Calculated properties

RbKOsO2F4 in Cm, under an applied pressure of 16 GPa; SevenNet-l3i5 (machine-learned potential); volume: 12.5 Å³ per atom
bcc Ag, ε_[001] = +1.2%, uniaxial; MACE-MPA-0 (machine-learned potential); energy relative to the unstrained cell: -0.065 meV/atom; uniaxial stress, positive in tension: -0.105 GPa
La2AlO2 in I4/mmm; PBEsol; formation energy: -2.27 eV per atom
ordered Ca2IrCoAl0.5Ga0.5 in C2; PBEsol; density: 6.513 g/cm³; mean distance to the nearest neighbour: 2.645 Å; lattice constant a: 9.902 Å; lattice constant b: 5.270 Å; lattice constant c: 8.139 Å; β of the conventional cell: 114.3 °
Ti2GaSi in P6_3/mmc; MS-PBEl (remark: doubtful: it includes the strain energy of another functional's geometry); formation energy: -0.28 eV per atom
Mo2FeGaN in P4/mmm, on the lattice of Cr2FeGaN; LDA (remark: doubtful: a control may not isolate what it is meant to, or may not be quite as described); density of states within about 0.2 eV of the Fermi level: 0.607 states/eV per atom; spin polarisation near the Fermi level: -30.54 %; largest spin moment on one atom: 1.217 μB
B6As5Sb in Pm, (100)-plane biaxial strain: -1%; r²SCAN; hole mass (harmonic mean over directions): 0.227 m_e; energy relative to the unstrained cell: 3.201 meV/atom; mean in-plane stress, positive in tension: -3.544 GPa
ordered Mg0.75Hg0.25Se in Pmm2; PBEsol; shear modulus (Hill average): 14.68 GPa; Young's modulus (Hill average): 39.99 GPa; Poisson's ratio (Hill average): 0.362; longitudinal speed of sound in a polycrystal: 3.860 km/s; transverse speed of sound in a polycrystal: 1.794 km/s
Cu2GaAlO4 in P-3m1; PBEsol; static dielectric constant: 10.0
cubic Laves phase LaAl2 in Fd-3m; PBEsol; lowest optical phonon at the zone centre (negative if imaginary): 105.8 cm⁻¹
BaPd2Al5 in Immm; r²SCAN; density of states within about 0.2 eV of the Fermi level: 0.310 states/eV per atom
In2TiF6 in C2/m; PET-OMat-S (machine-learned potential) (remark: without LO-TO splitting); highest zone-center phonon frequency: 559 cm⁻¹